Computed values

Q: What does HSE06 hybrid DFT give for H interstitial defect in the vicinity of the monoclinic ZrO2(001)/a-SiO2 interface (d = 6.8 Å from interface 2 into a-SiO2, bonding: 1 O (q = +1), 1 Si (q = -1)) (remark: one site in one model; its depth differs with its charge; this method missed its lab check)?
A: The transition level above valence band of monoclinic ZrO2 (+1/-1) is 4.32 eV, the transition level below conduction band of monoclinic ZrO2 (+1/-1) is 0.89 eV, the transition level above valence band of amorphous SiO2 (+1/-1) is 4.92 eV and the transition level below conduction band of amorphous SiO2 (+1/-1) is 2.55 eV.